crystal	space group	system	method	remark	ΔE<sub>f</sub> [eV atom⁻¹]
K3Na2AgTe3	Amm2	-	SevenNet-l3i5 (machine-learned potential)	-	-0.87
trigonal Ti<sub>2</sub>TaW<sub>3</sub>	P3m1	-	HSE06	doubtful: it includes the strain energy of another functional's geometry	-0.03
RbCuS	I4/mmm	started as I-4m2	MS-PBEl	-	-0.71
HfZr3Ta4N4	I4mm	-	GGA-PBEsol	-	-1.24
Zr4N4At3Br	Fmm2	-	vdW-DF2	-	-1.59
KGaO2	P-3m1	-	GGA-PBEsol	-	-1.75
tetragonal MgYSc<sub>2</sub>O	P4/mmm	-	GGA-PBEsol	-	-1.27
rhombohedral Pb<sub>3</sub>MgSe<sub>2</sub>Te<sub>2</sub>	R3m	-	optB88-vdW	-	-0.66